Computed values

## amorphous mixed oxide of indium, gallium and zinc in the atomic proportions 1:3:6, O atom (bonded to 1 Ga and 3 Zn; to 1 Ga and 2 Zn without the defect; 3.49 Å from the defect) at interstitial H (charge +1; as a hydroxyl; nearest metals Zn at 2.4 Å, Ga at 2.4 Å, Ga at 2.5 Å, Ga at 2.5 Å and Zn at 2.6 Å)
HSE06 on r²SCAN geometries results
remark: such values missed their lab check; a learned potential made the glass; includes a lasting rearrangement of the glass; the sign means little, as η is near 1
electric quadrupole coupling constant C_Q of the O-17 nucleus: -3.59 MHz

## IGZO (P2/m), In vacancy complexed with a Sn-for-In substitution, cation-ordered cell, minimum-energy defect configuration for every charge state
HSE06 results
remark: not checked against measurements
minimum eigenvalue of the elastic dipole tensor P(q = -2), electron chemical potential at the VBM (positive for a defect that expands the host): -3.5 eV
middle eigenvalue of the elastic dipole tensor, charge state -2, EF at the valence band maximum (positive for lattice expansion): -1.1 eV
largest principal value of the elastic dipole tensor in charge state -2 with the Fermi level at the VBM (positive for lattice expansion): 0.0 eV

## C₃H₄N₂ in an aqueous medium, singlet, protonated at ring N; ligand, in any protonation state: pyrazole
ωB97M-V/SMD//B3LYP-D4 with 12 explicit outer waters results
mean total intrinsic atomic orbital (IAO) charge of the outer-shell waters: -0.06 e

## clean (1̄11) face of ZrO₂ in the monoclinic phase, C atom (bonded to H, 2 C and Ru, and to Zr of the surface) of intact adsorbed Ru(EtCp)2, coverage 0.75 × 10¹⁴ cm⁻²
r²SCAN ΔSCF on r²SCAN+rVV10 geometries results
remark: not checked against measurements
core-level C 1s binding-energy shift (relative to C bonded to H, 2 C and Ru in gaseous Ru(EtCp)2, 1.43, 1.43 and 2.18 Å from its heavy neighbours): -0.05 eV
initial-state part of the C 1s shift (relative to C bonded to H, 2 C and Ru in gaseous Ru(EtCp)2, 1.43, 1.43 and 2.18 Å from its heavy neighbours): 1.03 eV
final-state (screening) part of the C 1s shift (relative to C bonded to H, 2 C and Ru in gaseous Ru(EtCp)2, 1.43, 1.43 and 2.18 Å from its heavy neighbours): -1.08 eV

## single interstitial Cu atom in a-CaMgSi₂O₆, EF at midgap
HSE06 on r²SCAN geometries results
remark: not checked against measurements; a learned potential made the glass
q of the most stable charge state: 1 e

## amorphous Ta2O5 with 4.7 OH per nm², reaction O-H* + MoCl5 → O-MoCl4* + HCl at a full inhibitor layer of acetylacetone (enol) (bound by Hacac + OH* → C5H7O2* + H2O; 3.1 per nm²), 1.27 nm² cell
r²SCAN+rVV10 results
remark: not checked against measurements; one patch of a glass that a learned potential made; the slab has a lower form
transition-state energy relative to the separated reactants: 0.14 eV
activation barrier relative to the adsorbed state: 1.24 eV
change in transition-state energy on inhibition, inhibited minus uninhibited, most favourable site on each surface: 2.29 eV
reaction energy from the separated reactants to the adsorbed products: -1.28 eV
ΔEr for non-interacting reactants going to non-interacting products: -0.72 eV

## SiO₂ on a Si(001) substrate (model #2), Si dangling bond (backed by three Si, a centre of the Pb family) near the interface, 1.2 Å into the Si from interface 2, total charge 0, reaction: Si• + H2 → Si-H + H
HISS results
remark: one path at one site in one model; the released atom ends up bonded, not free; the same calculation in HSE06 missed its lab check
energy barrier from the initial state to the transition state: 0.63 eV
backward barrier: 0.76 eV
ΔE_rxn: -0.14 eV

## amorphous SiO2 with 4.1 OH per nm², HfCl4 adsorbed on a full inhibitor layer of pivalic acid (bound by tBuCOOH + OH* → C5H9O2* + H2O; 2.8 per nm²), 1.45 nm² cell
optB88-vdW//r²SCAN+rVV10 results
remark: not checked against measurements; one patch of a glass that a learned potential made; the slab has a lower form
adsorption energy for molecular (undissociated) adsorption, negative if favourable: -1.17 eV

## freestanding nanosheet of polar Pmn2_1-phase HfO₂ with (101) faces and 6 cation layers, indexed on a 3.4 × 5.1 × 3.8 Å cell, 1×2 cell, with 1 × (O²⁻ added on the positive face and O²⁻ taken off on the negative face) per 52 Å² cell
LDA on r²SCAN+rVV10 geometries results
remark: not checked against measurements; it may have no barrier to the lower form; only metastable
electron potential energy in vacuum outside the positive polar surface minus that outside the negative one: 0.48 eV

## H-passivated Ge(110), neutral Al atom on Ge's site, periodic surface cell, 1.36 nm²
RPBE//r²SCAN+rVV10 results
remark: r2SCAN+rVV10 missed its lab check
total-energy difference E_surface layer − E_6th layer: 0.12 eV
6th-to-2nd-layer segregation energy, negative when segregation is favoured: 0.06 eV
E(layer 3) − E(layer 6): 0.03 eV
segregation energy to the 4th atomic layer from the 6th (negative = energetically favored): 0.00 eV
segregation energy from the sixth atomic layer to the top atomic layer, with that site's H gone to the gas as ½ H2 (negative if favourable): 0.25 eV

## reaction HF + W(O)₂(OH)(OW(O)₂(OH)) → W(O)₂F(OH) + W(O)₂(OH)₂ in aqueous solution, in pure water, 1 M undissociated molecules, continuum solvation only
DLPNO-CCSD(T)/CBS//B3LYP-D4 plus ωB97M-V/SMD solvation results
remark: checked against only a few measurements; the continuum hydrates HF too weakly
ΔrG(25 °C): 1.3 kJ/mol

## amorphous mixed oxide of indium, gallium and zinc in the atomic proportions 1:2:1, O atom (bonded to 1 In, 2 Ga and 1 Zn; 3.96 Å from the defect) at an O vacancy holding one H (charge +1; as H on metal; the missing O was bonded to 1 In and 2 Ga; nearest metals Ga at 1.9 Å, In at 2.0 Å, Ga at 2.9 Å, In at 3.1 Å and Zn at 3.3 Å)
r²SCAN results
remark: such values missed their lab check; a learned potential made the glass; includes a lasting rearrangement of the glass
electric quadrupole coupling constant C_Q of the O-17 nucleus: 4.38 MHz
EFG asymmetry parameter η: 0.52

## SnMe(NMe2)3 adsorbed on bare Cu(111), coverage 0.67 per nm², intact
r²SCAN+rVV10 results
remark: at best metastable, as a reacted form is lower in r2SCAN+rVV10
sum of the net atomic Bader charges over the adsorbate: -0.34 e
ΔΦ: -1.03 eV

## monoclinic (P21/c) Hf0.5Zr0.5O2 with Si on 6.25% of the cation sites, stress-free, one quasi-random Hf15Zr15Si2O64 cell
r²SCAN+rVV10 results
average dynamical charge of Si, Born (transverse): 4.08 e
average dynamical charge of Hf, Born (transverse): 5.14 e
average dynamical charge of Zr, Born (transverse): 5.23 e
average dynamical charge of O, Born (transverse): -2.56 e

## clean 2×1-reconstructed Si(001) surface, band of the Si-Si stretch of SiH3 bonded to Si (one mode per cell) at the reacting site after the step Si2H6(g) → Si2H5* + H* (at neighbouring atoms of two dimers in one row (bare Si and bare Ge)), supercell cross-section 2.4 nm²
rev-vdW-DF2 results
remark: the product may have lower forms
mean bond distance of the stretching bonds: 2.347 Å

## the reaction Rh(C2H4)2Cp(g) + SiHCl3(g) + 3/2 H2(g) → RhSi(s) + CpH(g) + 2 C2H4(g) + 3 HCl(g)
RPBE//rev-vdW-DF2 results
remark: this method missed its lab check, putting depositions too far uphill
reaction energy (electronic): 0.55 eV
thermodynamic driving force as ΔG of reaction at 200 °C, each gas at 1 bar: -1.33 eV
thermodynamic driving force as ΔG of reaction at 300 °C, each gas at 1 bar: -1.72 eV
thermodynamic driving force as ΔG of reaction at 400 °C, each gas at 1 bar: -2.09 eV

## In-Zn-O in the amorphous phase (In:Zn at. ratio 1:1), H atom (neighbours In at 1.90 Å (which has 5 O), In at 2.04 Å (4 O), In at 2.27 Å (5 O); nearest O at 2.54 and 2.72 Å) at an O vacancy holding two H (charge 0; as two H on metals; the missing O was bonded to 4 In; nearest metals In at 2.1 Å, In at 2.1 Å, In at 2.3 Å, In at 2.5 Å and In at 3.5 Å)
r²SCAN results
remark: such values missed their lab check, which had only other elements; a learned potential made the glass; includes a lasting rearrangement of the glass
C_Q(²H): 0.048 MHz
EFG asymmetry parameter η: 0.49

## gas-phase dissociative electron attachment e⁻ + InMe(nBu) → InMe⁻ + nBu
CCSD(T)//ωB97X-D3(BJ) results
remark: not checked against measurements
minimum energy thermochemically required for the reaction at 0 K: 0.74 eV

## AlClI₃ on Al/Ir-terminated IrAl(110)
r²SCAN+rVV10//rev-vdW-DF2 results
remark: the same calculation in rev-vdW-DF2 missed its lab check; a bond is so stretched that an adsorbate may be little more than its pieces; some starts fell apart, so it may be short-lived
ΔEf [Al(s), HCl(g), HI(g), H₂(g) reference]: -7.91 eV

## LaOsSi₃ (I4mm), at the r2SCAN equilibrium geometry
r²SCAN+SOC + Boltzmann transport with a constant relaxation time results
remark: the same calculation in r2SCAN missed its lab check on Hall coefficients for a constant mean free path
ordinary RH (B ∥ a, B → 0, 295 K): 2.64 ×10⁻¹⁰ m³/C
RH (ordinary, B → 0, B ∥ c, T = 295 K, negative if electron-like): 2.08 ×10⁻¹⁰ m³/C
direction-averaged initial slope dρ_H/dB of the ordinary Hall resistivity at 295 K (negative if electron-like): 2.46 ×10⁻¹⁰ m³/C

## Si at the Σ5 (210)[001] symmetric tilt grain boundary in bcc Mo, areal solute density 1.13 atoms/nm²
GGA-PBEsol results
remark: the same calculation in r2SCAN missed its lab check
segregation energy at the most stable site, relative to the most stable site in bulk Mo (negative = bound): -1.27 eV

## germanium, Co substitutional, total magnetic moment 0 μB for q = +1 and 1 μB for q = 0
HSE06 results
remark: may be a broken-symmetry spin state; one charge would lose its carrier to a band; this level is far from its measurements; such barriers missed their lab check, and real ones can be far lower
classical activation energy for hole capture at charge 0, from the CC diagram: 0.53 eV
Marcus barrier for hole capture in charge state 0: 0.59 eV

## wurtzite GaN (P63mc), O on N's site next to a vacancy of Ga, charge 0, spin 1, about Cs symmetry, nucleus: N with 3 Ga at 1.92 to 1.93 Å, with the most spin, mean of 2 alike
PBEsol on HSE06 geometries results
remark: the ground state is unsure
¹⁴N Fermi contact hyperfine constant: 11.8 MHz
b(¹⁴N) in A∥ = a + 2b: 14.5 MHz
e²Qq/h (¹⁴N): 2.49 MHz
Voronoi atomic spin population ρ: 0.646 electrons

## individual Cu adatom on Co(0001) in the presence of 0.25 ML of coadsorbed S
r²SCAN+rVV10 results
remark: this method missed its lab check on metal adatoms; the added element's arrangement is assumed
adsorption energy relative to the free atom (negative = bound): -3.890 eV